rhombohedral bromide of Millon's base (R3m, no. 160), at 8 GPa / PBE+D3(BJ) (remark: without LO-TO splitting) / highest zone-center phonon frequency: 476 cm-1
hexagonal ordered W0.5Mo0.5Se2 (P-6m2, no. 187) / PBE+D3(BJ) (remark: without LO-TO splitting) / highest zone-center phonon frequency: 349 cm-1
trigonal ZrSi7C8 (P3m1, no. 156) / PBEsol (remark: without LO-TO splitting) / highest zone-center phonon frequency: 910 cm-1
B2 nickel monoaluminide (Pm-3m, no. 221), +1% uniaxial strain along [111] / PET-OMAD-S (machine-learned potential) (remark: without LO-TO splitting) / highest zone-center phonon frequency: 299 cm-1
LiAlS2 (P3m1), -1.5% biaxial strain in the (0001) plane / WC (remark: without LO-TO splitting) / highest zone-center phonon frequency: 573 cm-1
monoclinic PdRuCo4Pt2 (P2/m, no. 10) / MACE-MPA-0 (machine-learned potential) (remark: without LO-TO splitting) / highest zone-center phonon frequency: 223 cm-1
rhombohedral Ag2SeP (R-3m, no. 166) / PET-OMat-S (machine-learned potential) (remark: without LO-TO splitting) / highest zone-center phonon frequency: 208 cm-1
Ru2Ni3Zn (P4/mmm) / MACE-MPA-0 (machine-learned potential) (remark: without LO-TO splitting) / highest zone-center phonon frequency: 225 cm-1